Simulation summary

| compound | case | method | remark | result |
|---|---|---|---|---|
| beta-Ga<sub>2</sub>O<sub>3</sub> | pair made of F replacing O and a vacant Ga site, on the Ga site with 4 O neighbours at a mean 1.84 Å and the O site with 3 Ga neighbours at a mean 1.91 Å, net spin 3 μB at charge +1 and 2 μB at charge 0, in a metastable form at charge 0 | HSE06 | the spin is unsure; such barriers missed their lab check, and real ones can be far lower | Marcus electron-capture barrier, q = +1 0.67 eV |
| amorphous In-Ga-Zn oxide (In:Ga:Zn = 4:2:3) | Ga atom (neighbours O at 1.91, 1.93, 1.98, 2.00 and 2.13 Å; H at 1.73 Å; nearest metal Ga at 2.72 Å; 1.73 Å from the defect) at an O vacancy with one H 2.8 Å away (charge -1; as H on metal; the missing O was bonded to 3 In; the metals nearest to the vacant site are In at 1.9 Å, In at 2.0 Å, In at 2.5 Å, In at 3.1 Å and In at 3.2 Å) | HSE06 ΔSCF on r2SCAN geometries | not checked against measurements; a learned potential made the glass; metals trap two of the electrons, and in HSE06 such forms are almost never as stable as charge +1; without the cell's charged background, about 0.2 eV higher per unit of positive charge | Ga 2p chemical shift in binding energy, referenced to the average of all Ga sites in the defect-free film -0.57 eV |
| amorphous phase of In-Ga-Zn-O with 3:2:1 cation stoichiometry | O atom (bonded to 2 In and 2 Ga; 3.71 Å from the defect) at an O vacancy (charge +2; the missing O was bonded to 2 In, 1 Ga and 1 Zn; nearest metals In at 2.4 Å, In at 2.5 Å, Ga at 2.6 Å, Zn at 2.9 Å and Zn at 3.0 Å) | HSE06 on r2SCAN geometries | such values missed their lab check; a learned potential made the glass; the sign means little, as η is near 1 | electric quadrupole coupling constant C_Q of the O-17 nucleus 2.10 MHz |
| incoming I atom adsorbed on Ru(0001) with 4.9 C<sub>2</sub>H<sub>5</sub> per nm² already on the surface | 1.02 nm² cell | optB88-vdW//rev-vdW-DF2 | the same calculation in rev-vdW-DF2 missed its lab check on clean surfaces; the layer has a lower arrangement that the search missed; the search may have missed a lower arrangement of the layer | adsorption energy (negative values indicate binding) -3.42 eV; change in E<sub>ads</sub> with respect to the pristine surface (positive = less strongly bound) 0.19 eV |